First-principles data

When manganese on the gallium site next to scandium on the gallium site (MnGa–ScGa) in wurtzite gallium nitride [P63mc, no. 186] (charge +1, spin 3/2, about Cs symmetry, nucleus: Ga with 4 N at 1.92 to 1.97 Å, 3.24 Å from the atom with the most spin, mean of 2 alike) is calculated with PBEsol on HSE06 geometries, the ⁶⁹Ga quadrupolar coupling constant CQ is 15.7 MHz and the Voronoi atomic spin population ρ is 0.015 electrons.